Simulation summary

| crystal | symmetry | system | theory | remark | result |
|---|---|---|---|---|---|
| Cu | Fm-3m, #225 | Ir_Cu + O_i defect complex, supercell, N_sites = 108 | RPBE on rescaled r²SCAN geometries | not checked against measurements | binding energy (most stable structure identified, positive for attraction and negative for repulsion) 0.002 eV |
| Ir | Fm-3m | H-N pair (interstitial H and interstitial N), 108-site supercell, 2.20 Å apart, sharing no host neighbours, H beside 3 Ir, N beside 4 Ir | RPBE on rescaled r²SCAN geometries | not checked against measurements | Eb (positive if bound) 0.067 eV |